We ran DFT-r2SCAN on MgAl10O16 (space group R3m, No. 160) and found that its modulus of rigidity (G) is 114 GPa and its Young's modulus is 291 GPa.